Crystal; Symmetry; System; Theory; Result
Sc7Ge2Te2(010) surface; Imm2; 13.7 Å slab; r²SCAN+rVV10; work function Φ 3.82 eV
Zr3Ti3GaBi2; P-62m; -; r2SCAN meta-GGA; "reflectance at 589 nm 49.50 %; refractive index at 589 nm 2.806; 589 nm extinction coefficient 2.782; refractive index at 193 nm 2.007; 193 nm extinction coefficient 2.773"